First-principles data

crystal  functional  remark  relative energy of substitutional F, referenced to the most stable F state there [eV]  energy of the F_Ir–V_Ir pair relative to the most stable F state there [eV]  relative energy of interstitial F, referenced to the most stable F state there [eV]
F solute diffusion along the fcc-Ir Σ7 (321)/[1̄11] symmetric tilt GB  DFT-r2SCAN  this method missed its lab check  0.00  0.42  1.29